Computed values

According to r2SCAN+rVV10, the (001) surface plane of cubic perovskite RbPaO$_3$ (remark: may be polar) has a surface energy of 1.5 J/m2.
According to HSE06 hybrid DFT, Ga16Al15Si2As31 in P1 has a calculated band gap with spin-orbit coupling of 1.74 eV.
At the r2SCAN meta-GGA level, the (11$\bar{2}$0) surface plane of rhombohedral calcium carbonate in R3m shows an ionization potential of 6.4 eV.
At the r2SCAN meta-GGA level, the (11$\bar{2}$0) surface plane of rhombohedral ScRhZrRuTe$_2$ in R3m (remark: on (11−20), next to Ru) shows a barrier to splitting gaseous CH4 in r2SCAN of 0.34 eV, a barrier to splitting adsorbed CH4 in r2SCAN of 0.62 eV and a transition-state energy for splitting CH4 in r2SCAN of 0.34 eV.